According to r²SCAN+rVV10//rev-vdW-DF2, the bond scission of adsorbed SiH2F that gives SiHF* and H* on molybdenum (111) (remark: not checked against measurements) has a reaction energy (each species adsorbed separately) of -0.15 eV.
At the optB88-vdW//rev-vdW-DF2 level, decomposition of adsorbed NH2NH to adsorbed NH2 and adsorbed NH on the Ru(10-11) surface (remark: not checked against measurements) shows a reaction energy (each species adsorbed separately) of -1.85 eV.